Computed values

Compound; Symmetry; Theory; Result
MnP2O7; P-1; r2SCAN+U; "average Bader volume per Mn atom 6.5 Å3; average Bader volume per P atom 2.8 Å3; average Bader volume per O atom 14.9 Å3"
YbPd; Pnma; DFT-r2SCAN; "average Bader volume per Yb atom 17.1 Å3; average Bader volume per Pd atom 27.0 Å3"
Ca7Ge3N2; Cmmm; DFT-r2SCAN; bulk modulus K 53 GPa
ScNbRh2; P4/mmm; DFT-r2SCAN; "abs(C_Q) for Nb 8.16 MHz; frequency of the uppermost Nb NQR line 1.36 MHz; electric field gradient (EFG) V_zz at rhodium nuclei 4.64 ×10²¹ V/m²; Rh quadrupolar asymmetry parameter η_Q 0.00"
Zr2CuAl; Amm2; DFT-r2SCAN; "mean net atomic charge of Zr from Bader analysis 1.09 e; mean net atomic charge of Cu from Bader analysis -1.69 e; mean net atomic charge of Al from Bader analysis -0.49 e"
Y8CP3S3; R-3m; DFT-r2SCAN; "optical dielectric constant (real part, 633 nm) 3.1; dielectric loss factor ε″ at 633 nm wavelength 2.7"
Cu6Zn3As4S12; R3; DFT-r2SCAN; "As 4p orbital occupancy per atom 2.8; S 3p orbital occupancy per atom 4.8; band center ε_3p − E_VBM of occupied S states -4.37 eV"
VMo4Rh5; Pmmm; DFT-r2SCAN; "11 component of the elastic stiffness tensor in Voigt notation 558 GPa; 12 component of the elastic stiffness tensor in Voigt notation 189 GPa; 13 component of the elastic stiffness tensor in Voigt notation 98.1 GPa; 22 component of the elastic stiffness tensor in Voigt notation 474 GPa; 23 component of the elastic stiffness tensor in Voigt notation 191 GPa; 33 component of the elastic stiffness tensor in Voigt notation 552 GPa"